Computed values

Crystal	Space group	Case	Method	Remark	Result
Cl atom transfer from adsorbed Al(CH₂CHCH₂)Cl₂ to the Al-terminated Ni₂Al₃(101̄1) surface, leaving Al(CH₂CHCH₂)Cl*	-	-	harmonic transition-state theory on rev-vdW-DF2	this method missed its lab check on barriers	log10 of the forward rate constant in s⁻¹ (200 °C) 12.0; log10 of the forward rate constant in s⁻¹ (300 °C) 12.1; log10 of the forward rate constant in s⁻¹ (400 °C) 12.2; log10 of the backward rate constant in s⁻¹ (300 °C, per site at unit coverages) 8.4; log10 of the reaction probability per collision from the gas (300 °C) 0.0
adsorbed Si₂Cl₆ on iPr-dad-precovered (0.6 nm⁻²) Ni/Si-terminated NiSi(111)	-	1.54 nm² cell, iPr-dad: 1,4-diisopropyl-1,4-diazabutadiene	RPBE//rev-vdW-DF2	the same calculation in rev-vdW-DF2 missed its lab check on clean surfaces	adsorption energy (negative if bound) 0.43 eV
(110) face of In₀.₅Ga₀.₅As with no preadsorbed species	-	etch step *GaF + HF(g) → *GaF-F + H (on 1 As) (HF splitting its H-F bond; once the site has reacted with 1 HF), in-plane cell area of 1.46 nm²	HSE06-D3(BJ)//r2SCAN+rVV10	not checked against measurements; the alloy is an ordered stand-in	adsorption energy before reaction (negative if bound) -0.99 eV; reaction energy (from the separated reactants to the product) -0.08 eV
interfacial In in the Mo(110)/SiO₂(0001) coincidence interface (crystalline SiO₂, α-quartz structure, O-terminated)	-	A = 1.19 nm² per solute, coincidence lattice of 17:6 surface meshes, azimuthal rotation 4.7°, SiO₂ strained by -0.9% and -4.3%	r²SCAN	not checked against measurements; an idealized interface, with no sites tried inside the SiO2; the partner has distorted	segregation energy from a substitutional site in bulk Mo (negative if bound) (most stable site) -0.88 eV
beta-silicon nitride	-	silicon–hydrogen defect pair (Si_{N}–Hᵢ), 3-fold Si-coordinated N site, mean distance 1.73 Å, total magnetic moment 0 μB for q = +2 and 1 μB for q = +1, metastable configuration for q = +1	HISS	one charge is never the lowest (negative U); the pair isn't bound at some charges; such values missed their lab check	vertical emission energy if radiative (electron capture at charge +2) 1.94 eV; vertical photoionization energy (electron release from charge +1) 4.71 eV; vertical emission energy if radiative (hole capture at charge +1) 1.91 eV; vertical photoionization energy (hole release from charge +2) 4.68 eV
dissociation of adsorbed HCOOH into adsorbed HCO and adsorbed OH on Ru(101̄5) bearing 1.8 acetylacetonate ligands per nm²	-	1.69 nm² cell, acac: acetylacetonate	RPBE//rev-vdW-DF2	any barrier to entering the layer is left out	energy of the transition state relative to the gas-phase reactant 0.15 eV
amorphous Ga-Zn-O with Ga:Zn = 1:2	-	O atom (bonded to 3 Zn; 2.98 Å from the defect) at an O vacancy holding one H (charge -1; as H on metal; the missing O was bonded to 1 Ga and 3 Zn; nearest metals Zn at 1.8 Å, Zn at 1.9 Å, Zn at 1.9 Å, Ga at 2.3 Å and Zn at 3.2 Å)	r²SCAN	not checked against measurements; a learned potential made the glass; metals trap two of the electrons, and in HSE06 such forms are almost never as stable as charge +1; without the cell's charged background, about 0.2 eV higher per unit of positive charge; with the core hole its sign may differ	initial-state O 1s binding-energy shift (relative to its element's mean in the defect-free film) -0.80 eV; initial-state O 1s binding-energy shift (relative to the same atom without the defect) -0.06 eV
Ag substituting for Ir at the Σ5 (310)[001] symmetric tilt grain boundary in CsCl-type IrAl	-	one solute atom per 0.85 nm²	RPBE	not checked against measurements	Rice-Wang change in the work of separation per solute atom (negative if embrittling) (solute at its most stable site on either fracture surface) -0.96 eV
monoclinic hafnia	-	aluminum–titanium defect pair (Al_{Hf}–Ti_{Hf}), charge 0, spin 1/2, about C1 symmetry, nucleus: Ti with 7 O at 1.89 to 2.31 Å, part of the defect, 2.24 Å from the atom with the most spin	r2SCAN on HSE06 geometries	transition-metal guests' couplings missed their lab check; a lower, rearranged state exists; in a test radical the isotropic part was over 25% off the all-electron value	isotropic ⁴⁷Ti hyperfine coupling a 3.42 MHz; axial ⁴⁷Ti hyperfine coupling b (A∥ = a + 2b) -0.13 MHz
the reaction MoO2(acac)2* → MoO2(acac)* + acac* on Mo(110) precovered with 14.3 Zn per nm²	-	1.75 nm² cell, acac: acetylacetonate	r2SCAN+rVV10//rev-vdW-DF2	the same calculation in rev-vdW-DF2 missed its lab check on clean surfaces' barriers; DFT didn't follow the whole path	activation barrier from the adsorbed reactant 1.05 eV; energy of the transition state relative to the gas-phase reactant -1.33 eV
orthorhombic rhodium silicide	Pnma, orthorhombic	vacancy-assisted gold migration, Si sublattice, paired with V_Si, lattice parameters b < a < c	r²SCAN	-	Bader charge of Au (in the lowest state) -0.42 e; magnetic moment of Au (in the lowest state) 0 μB; relaxation volume (in the lowest state) 3.8 Å³; shortest Au-Si distance (in the lowest state) 2.49 Å; shortest Au-Rh distance (in the lowest state) 2.59 Å
cubic OsAl	Pm3̄m, cubic	-	RPBE on rescaled r2SCAN geometries	not checked against measurements	bulk ballistic conductance per area at 300 K (along [10-1]) 1.33 ×10¹⁵ S/m²
MgO	Fm-3m	Pb on Mg's site, net spin 1 μB at charge +1 and 0 μB at charge 0	DD-r2SCAN	-	transition level above valence band (+1/0) 4.21 eV; transition level below conduction band (+1/0) 4.41 eV
reaction Cu(hfac)2(g) + 3 AlH3(N(CH3)3)(g) → CuAl(s) + 2 AlH2(hfac)(g) + 3 N(CH3)3(g) + 5/2 H2(g)	-	hfac: hexafluoroacetylacetonate	ωB97M(2) with measured sublimation enthalpies and rev-vdW-DF2's formation energy of the solid	the same calculation in ωB97M-V missed its lab check	reaction enthalpy at 298 K -3.01 eV
a 6-atom Fe cluster on bare rutile TiO2(110)	-	lowest flat-lying form	r2SCAN+rVV10	depends on the slab's thickness; the flat form isn't level	shortest Fe-Fe distance within the cluster 2.27 Å; shortest distance to a surface O atom 1.84 Å; net Bader charge on the cluster 2.30 e; net Hirshfeld spin moment on the cluster 18.3 μB; adhesion energy against the free cluster frozen in this shape (positive if bound) 8.80 eV
freestanding ZrO₂ membrane with (111) faces and 6 cation layers, derived from the monoclinic P21/c polymorph	-	bare surfaces, 1 Ge at Zr sites per 49 Å² cell, dopants in the cation layer just below the surface	r2SCAN on r2SCAN+rVV10 geometries	the same calculation in r2SCAN+rVV10 missed its lab check	segregation energy from the film's middle (negative if favorable) -0.379 eV per Ge
zircon-type hafnium silicate	-	lanthanum–vacancy defect pair (La_{Hf}–V_{O}), charge +2, spin 1/2, about C1 symmetry, nucleus: O with 1 Si at 1.65 Å and 2 Hf at 2.10 to 2.88 Å, with the most spin	DD-PBE0 on HSE06 geometries	the defect's images may have set the spin's place	isotropic ¹⁷O hyperfine coupling a -55.7 MHz; axial ¹⁷O hyperfine coupling b (A∥ = a + 2b) -96.9 MHz; quadrupole coupling eQVzz/h of ¹⁷O -10.0 MHz; net spin on the atom (in its Voronoi cell) 0.594 electrons
the reaction SiHCl3* → SiCl3* + H* on Si-terminated C54-TiSi2(111) precovered with 5.9 I per nm²	-	1.36 nm² cell	r2SCAN+rVV10//rev-vdW-DF2	the same calculation in rev-vdW-DF2 missed its lab check on clean surfaces' barriers; the layer has a lower arrangement that the search missed; the barrier may be too high, as the path starts above the reactants' lowest state; the surface itself rearranges; the layer rearranges into a higher form than its reference, and a lower one may exist; the clean surface's value is doubtful	energy of the transition state less that on the clean surface, both relative to the gas 1.57 eV
bare Ir(111)	-	ordered monolayer of the alkyne C10H18 (R-C≡CH → RCC* + ½ H2, R = octyl), 4.49 molecules per nm², 2 per cell	rev-vdW-DF2	not checked against measurements	work function of the uncoated surface 5.79 eV
Si2Cl6 adsorbed on Si-terminated PtSi(011) (axes b < a < c) precovered with 3.8 CH3 per nm²	-	A = 1.58 nm²	rev-vdW-DF2	-	net Bader charge on the adsorbate -0.06 e; work function change on adsorption 0.08 eV; highest harmonic wavenumber of the adsorbate 593 cm-1
homogeneous gas-phase protolytic reaction between Hf(CH₃O)₃I and HI producing Hf(CH₃O)₂I₂ and CH₃OH	-	-	ωB97X-D3(BJ)	-	Hf-O distance (reacting bond in the first reactant) 1.91 Å; Hf-O Mayer bond order (reacting bond in the first reactant) 1.06; Hirshfeld charge on the Hf in the first reactant 0.77 e; H-I distance (reacting bond in the second reactant) 1.61 Å; H-I Mayer bond order (reacting bond in the second reactant) 0.99
partially Cl-substituted Ge(110):H (one H per top Ge atom, 2.2 H nm⁻² exchanged for Cl)	-	reaction H(surface) + HCl(g) → Cl(surface) + H2(g), cell area 1.36 nm²	HSE06//r2SCAN+rVV10	r2SCAN+rVV10 missed its lab check on metals	mean reaction energy (from zero up to this coverage) -0.50 eV; mean reaction energy (from 0.7 per nm² up to this coverage) -0.49 eV
hexafluorobutadiene adsorbed on GaN(0001), with OH on three in four of the top Ga atoms and H2O on the rest	-	coverage 0.95 per nm², intact	HSE06-D3//r2SCAN+rVV10	not checked against measurements; the slab has an unscreened polarization field; the surface is metastable, as it has a lower form; at best metastable, as a reacted form is lower in r2SCAN+rVV10	adsorption energy (negative if bound) -0.35 eV
(110) face of GaP with no preadsorbed species	-	etch step *PH2 + *PH → *P + PH3(g) (PH3 forming from PH2 and a neighbouring PH; once the site has reacted with 3 HCl), in-plane cell area of 1.25 nm²	RPBE//r2SCAN+rVV10	not checked against measurements; a better way to the gas may need less; the initial surface may have a lower form	overall barrier (largest rise from any state to a later one, desorption included) 1.64 eV